First-principles data

| crystal | symmetry | case | theory | result |
|---|---|---|---|---|
| La2SbTe3(100) slab | P4/nmm | 8.8-Å-thick slab | PBEsol | VBM depth below vacuum 4.56 eV |
| I2La2Pb | P-3m1 | 2D sheet, 3-layer-thick film | r²SCAN+D3(BJ) | mean NN distance 3.272 angstrom; z_max − z_min of the atomic positions 29.21 angstrom; mean spacing of neighbouring layers 10.84 angstrom |